GGA-PBEsol run on Na2SnSe3 (space group P-1) finished: mean electron effective mass = 0.21 electron masses